DFT results

Pb3S2Se4Sn3 in C2; DFT-HSE06 (remark: doubtful: it includes the strain energy of another functional's geometry); formation energy referenced to the Immm phases of Pb3SSe2 and Sn3SSe2: 18.46 meV per atom
Pb5S2Se4Sn in C2/m; HISS (remark: doubtful: it includes the strain energy of another functional's geometry); formation energy referenced to the Immm phases of Pb3SSe2 and Sn3SSe2: 8.944 meV per atom